Crystal & Space group & System & Method & Remark & Surface energy [J/m²] \\
\hline
CuAl3As2Te2 & P-4m2 & (001) surface & r²SCAN & may be polar & 1.03 \\
Al2 Sr3 Zn4 & C2/m, no. 12 & (100) face & PBEsol & - & 0.66 \\
CrI3 & P63/mcm & (21-30) surface & r²SCAN+U+rVV10 & - & 0.14 \\
Cu2 In2 La1 & C2/m, no. 12 & (100) face & PBEsol & - & 1.06 \\
Co6 Fe5 Mn1 & Immm, no. 71 & (101) face & r²SCAN & - & 2.89 \\
Ca1 Gd1 Pt4 & F-43m, no. 216 & (111) face & r²SCAN & - & 1.49 \\
C40 NbSi2 & P6222 & (10-13) surface & r²SCAN & - & 2.28 \\
Al1 Au4 Cu5 & P-1, no. 2 & (02-1) face & r²SCAN & - & 1.15 \\